Compound & Symmetry & Method & Result \\
\hline
Ti5Ge3O & P63/mcm & r²SCAN & mean on site force constant (Ti) 177 N/m; mean on site force constant (Ge) 183 N/m; mean on site force constant (O) 129 N/m \\
Mg3Ti2O7 & No. 36 & r²SCAN & mean on site force constant (Mg) 153 N/m; mean on site force constant (Ti) 357 N/m; mean on site force constant (O) 210 N/m \\
FeGa3 & No. 136 & r²SCAN & mean on site force constant (Fe) 261 N/m; mean on site force constant (Ga) 124 N/m \\
YHf3N4 & P63/mmc & r²SCAN & mean on site force constant (Y) 227 N/m; mean on site force constant (Hf) 221 N/m; mean on site force constant (N) 194 N/m \\
NbOF3 & No. 39 & r2SCAN+rVV10 & mean on site force constant (Nb) 628 N/m; mean on site force constant (O) 263 N/m; mean on site force constant (F) 151 N/m \\
CsNa3Li12Ge4O16 & No. 87 & r²SCAN & mean on site force constant (Cs) 77 N/m; mean on site force constant (Na) 35 N/m; mean on site force constant (Li) 78 N/m; mean on site force constant (Ge) 613 N/m; mean on site force constant (O) 218 N/m \\
Rb2CeSc2S6 & No. 12 & r2SCAN+rVV10 & mean on site force constant (Rb) 35 N/m; mean on site force constant (Ce) 198 N/m; mean on site force constant (Sc) 128 N/m; mean on site force constant (S) 100 N/m \\
BaPdSi & No. 198 & r²SCAN & mean on site force constant (Ba) 61 N/m; mean on site force constant (Pd) 119 N/m; mean on site force constant (Si) 122 N/m \\